Simulation summary

rhombohedral BaSrIrCu (R3m, rhombohedral) by r²SCAN+rVV10 => states at the Fermi level per eV per atom of its element (Ba 5d) 0.27, states at the Fermi level per eV per atom of its element (Sr 4d) 0.22, states at the Fermi level per eV per atom of its element (Ir 5d) 0.46, states at the Fermi level per eV per atom of its element (Cu 3d) 0.24
monoclinic AuTeO4 (P21/c, monoclinic) by r2SCAN meta-GGA => states at the Fermi level per eV per atom of its element (Au 5d) 0.14, states at the Fermi level per eV per atom of its element (Te 5s) 0.017, states at the Fermi level per eV per atom of its element (Te 5p) 0.004, states at the Fermi level per eV per atom of its element (O 2p) 0.040
cubic LiHfIrSi (F-43m, cubic) by r²SCAN shifted to the HSE06 gap => refractive index at long wavelengths 3.67, electronic permittivity 13.5, refractive index at 589 nm 4.12, onset of direct absorption at 1 per μm 3.04 eV, calculated onset above band gap 0.58 eV, onset of direct absorption at 10 per μm 3.08 eV
tetragonal Ni4In2N (I4/mmm, tetragonal) by r2SCAN meta-GGA => permittivity at 633 nm (ε1) -1.6, permittivity at 633 nm (ε2) 14
tetragonal BaBiSe2F (P4/nmm, tetragonal) by r²SCAN shifted to the HSE06 gap + SOC => refractive index at long wavelengths 4.14, electronic permittivity 17.1, refractive index at 589 nm 2.68, birefringence at long wavelengths 1.801, birefringence at 589 nm 0.079, onset of direct absorption at 1 per μm 0.58 eV
rhombohedral Th2H2TeS2 (R-3m, rhombohedral) by r²SCAN+rVV10 => mean Bader basin volume (Th) 20.5 Å³, mean Bader basin volume (H) 7.5 Å³, mean Bader basin volume (Te) 34.2 Å³, mean Bader basin volume (S) 30.7 Å³
LaZn3Sb3 (P63/mmc) by r²SCAN+rVV10 => distance to the next valence band 0.00 eV
triclinic C27H33N3O5 (P1, triclinic) by HSE06 hybrid DFT => calculated least direct gap 3.83 eV, calculated band gap with spin-orbit coupling 3.83 eV